At the r²SCAN+rVV10 level, HfGaAlTl in F222 shows a N(E) within ~0.4 eV of EF of 0.262 states/eV per atom.

At the PBEsol level, Co_Pt in Y8Pt3PSe4 in No. 166 (on 1 of 6 sublattice sites) shows a N(E) within ~0.4 eV of EF of 0.628 states/eV per atom.

At the r²SCAN+SOC level, Al_Mg^× in Mg3Y3Zn2Al in No. 157 (calculated in a cell of 27 atoms) shows a N(E) within ~0.4 eV of EF of 0.551 states/eV per atom.

According to HSE06, In_Zn^× (site 2 of 3) in La2Pt3Zn4In in No. 115 (calculated in a cell of 30 atoms) has a N(E) within ~0.4 eV of EF of 0.469 states/eV per atom.

According to r²SCAN, Si_C in Ti2GaC MAX phase in No. 194 (x_Si = 25%) has a N(E) within ~0.4 eV of EF of 0.510 states/eV per atom.

According to PBEsol, YAu2Ga2 in No. 67 has a N(E) within ~0.4 eV of EF of 0.433 states/eV per atom.

According to rev-vdW-DF2, V_Se^× (next to 3 Ta) in TaWS2Se2 in No. 156 (calculated in a cell of 24 atoms) has a N(E) within ~0.4 eV of EF of 0.222 states/eV per atom.

According to r²SCAN, Sr4Mg3 in No. 65 has a N(E) within ~0.4 eV of EF of 1.022 states/eV per atom.

At the SOGGA level, CoAu2In2 in No. 156 shows a N(E) within ~0.4 eV of EF of 0.795 states/eV per atom, a DOS spin polarization near EF of -47.52 % and a largest local magnetic moment (spin contribution) of 1.202 μ_B.

According to SCAN+rVV10, TaSi2 in No. 151 has a N(E) within ~0.4 eV of EF of 0.290 states/eV per atom.

At the r²SCAN level, V_Mn^× in MnPt7 in No. 139 (calculated in a cell of 32 atoms) shows a N(E) within ~0.4 eV of EF of 1.039 states/eV per atom, a DOS spin polarization near EF of -0.16 % and a largest local magnetic moment (spin contribution) of 4.316 μ_B.

According to PBEsol, In7N2P2Sb3 in No. 160 has a N(E) within ~0.4 eV of EF of 0.154 states/eV per atom.

At the r²SCAN level, Sb_Ru in L21 NbRu2Al (x_Sb = 25%) shows a N(E) within ~0.4 eV of EF of 0.417 states/eV per atom.

At the HISS level, L12 NbIr3 shows a N(E) within ~0.4 eV of EF of 0.219 states/eV per atom.

At the HSE06 level, Cu_Ir in A15 Nb3Ir (on 1 of 8 sublattice sites) shows a N(E) within ~0.4 eV of EF of 0.555 states/eV per atom.

At the r²SCAN+SOC level, Mg_Sc in ScHf2Pt2 in No. 127 (on 1 of 6 sublattice sites) shows a N(E) within ~0.4 eV of EF of 0.778 states/eV per atom.

According to mBEEF, Ca2Fe3RuSi2P2 in No. 5 has a N(E) within ~0.4 eV of EF of 0.625 states/eV per atom.

At the r²SCAN+D3(BJ) level, Zr3V3C in No. 227 shows a N(E) within ~0.4 eV of EF of 1.216 states/eV per atom.

At the WC level, Sb_S (site 7 of 7) in Nb2W2S7Se in No. 156 (x_Sb = 14.3%) shows a N(E) within ~0.4 eV of EF of 0.322 states/eV per atom.

At the PBEsol level, Cd_Ga in Ca5PdGa2 in No. 69 (on 1 of 8 sublattice sites) shows a N(E) within ~0.4 eV of EF of 0.765 states/eV per atom.

According to r²SCAN, Pd2Au5Zn in No. 55 has a N(E) within ~0.4 eV of EF of 0.262 states/eV per atom.

At the LDA level, S_P in BaIr8P4 in No. 2 (on 1 of 8 sublattice sites) shows a N(E) within ~0.4 eV of EF of 0.442 states/eV per atom.

According to r²SCAN+rVV10, a neutral Ni-on-Pd antisite in WPdNi4 in F-43m (24-atom cell) has a N(E) within ~0.4 eV of EF of 0.805 states/eV per atom.

According to r²SCAN, As_P^× in Nb3As2P in No. 44 (calculated in a cell of 36 atoms) has a N(E) within ~0.4 eV of EF of 0.241 states/eV per atom.